DFT results

Calculations on tetragonal NbRh8 in #139 with DFT (LDA) yield a N(E) within ~0.2 eV of EF of 1.149 states/eV per atom.
Calculations on hexagonal Zr6Al2P(10-10) in #189 (19.5 Å thick film) with DFT-PBEsol yield a N(E) within ~0.2 eV of EF of 0.903 states/eV per atom.
With DFT-r2SCAN, we obtain for rhombohedral Pt3Ni5(11-20) in #160 (4.0 Å thick film) a N(E) within ~0.2 eV of EF of 0.984 states/eV per atom, a spin polarisation near the Fermi level of -60.90 % and a largest local magnetic moment (spin contribution) of 1.175 μ_B.
Calculations on a (110)-oriented film of GaSnBi (~12 Å thick, outermost Ga replaced by Zn) with DFT-r2SCAN (remark: doubtful) yield a N(E) within ~0.2 eV of EF of 0.531 states/eV per atom.
Calculations on tetragonal Ba2AgO4 in #139 with DFT-PBEsol yield a N(E) within ~0.2 eV of EF of 0.231 states/eV per atom.
Calculations on tetragonal Zr4CoPt(101) in #124 (4.1 Å thick film) with DFT-HSE06 yield a N(E) within ~0.2 eV of EF of 0.885 states/eV per atom.
Calculations on tetragonal Ir4Ni(100) in #87 (14.9 Å thick film) with vdW-DF-cx yield a N(E) within ~0.2 eV of EF of 1.314 states/eV per atom.
Calculations on the (101) surface of La4Sc in I4/mmm (7.2 Å film) with DFT-HSE06 yield a N(E) within ~0.2 eV of EF of 1.309 states/eV per atom.
With r2SCAN+SOC, we obtain for Pt2PdCu3 in P4/mmm a N(E) within ~0.2 eV of EF of 0.827 states/eV per atom.
With DFT-PBEsol, we obtain for tetragonal Mg4Pt5Al(101) in #123 (8.6 Å thick film) a N(E) within ~0.2 eV of EF of 0.315 states/eV per atom.
Calculations on a (110) film of HfZrAg2 (about 7 Å thick, with Lu for the outermost Zr) with mBEEF yield a N(E) within ~0.2 eV of EF of 0.808 states/eV per atom.
With r2SCAN+rVV10, we obtain for the (110) surface of Hf2Ru in P4/mmm (9.1 Å film) a N(E) within ~0.2 eV of EF of 0.637 states/eV per atom.
Calculations on the (001) surface of Mg2PdSn2 in I41/amd (4.9 Å film) with DFT-HSE06 (remark: doubtful) yield a N(E) within ~0.2 eV of EF of 0.482 states/eV per atom.
With r2SCAN+rVV10+SOC, we obtain for hexagonal LaRuZn in #189 a N(E) within ~0.2 eV of EF of 0.592 states/eV per atom.
With DFT-r2SCAN, we obtain for the (11-20) surface of CaYSeS in R3m (9.9 Å film) a N(E) within ~0.2 eV of EF of 0.524 states/eV per atom.
With LDA (VWN), we obtain for a (110)-oriented film of TaCuZn2 (~8 Å thick, outermost Cu replaced by Au) a N(E) within ~0.2 eV of EF of 0.389 states/eV per atom.